Computed values

[r2SCAN] interstitial H in amorphous In-Sn-Zn oxide (In:Sn:Zn = 4:1:1), charge +1, as a hydroxyl whose O is bonded to In at 2.16 Å, In at 2.29 Å, In at 2.38 Å, with the next O 1.78 Å from H (remark: a learned potential made the glass; this method's wavenumbers just missed their lab check): O-H stretching frequency in the harmonic approximation = 3132 1/cm, O–H bond distance = 0.995 angstrom, Bader charge of the hydrogen atom = 0.62 e